Simulation summary

Hf2Pd2Au, (001)-oriented film, about 10 Å thick (on the ordered crystal's own axes) | PBEsol | DOS within ~0.2 eV of EF 0.699 states/eV per atom
La4InGe [P21/m, No. 11], neutral La interstitial, 24-atom cell | r2SCAN | DOS within ~0.4 eV of EF 0.986 states/eV per atom
CoNi7 [P-6m2], neutral B interstitial, 24-atom cell, Ni-rich | HSE06 (remark: doubtful: it includes the strain energy of another functional's geometry) | formation energy -1.18 eV
ordered MgS0.25Te0.75 [Pmm2, No. 25], neutral Mg monovacancy (next to 4 Te), 32-atom cell | r2SCAN | average outward movement of the atoms coordinating the defect site -0.194 angstrom | maximum host-atom displacement 0.273 angstrom
TiMnCoGe [F-43m], neutral Co-on-Ge antisite, 32-atom cell | r2SCAN (remark: doubtful) | total spin magnetic moment of the cell 5 μB | max. atomic spin moment ms 2.144 μB
MnFe2PtNi2 [P4mm, No. 99] | vdW-DF2 (remark: not the ground state) | DOS within ~0.4 eV of EF 1.101 states/eV per atom | spin polarization near EF -40.04 % | max. atomic spin moment ms 3.349 μB
CuGaGe(110) surface [F-43m, No. 216], 4.1 Å film | HISS+SOC | theoretical Eg 0.00 eV
AuAg2In(100) surface [I4/mmm, No. 139], 6.1 Å film | r2SCAN | E_surf 0.92 J/m2